Formula & Symmetry & Method & r2SCAN gap without SOC [eV] \\
\hline
RbBaAsSe$_4$ & P2$_1$/m & r²SCAN & 1.19 \\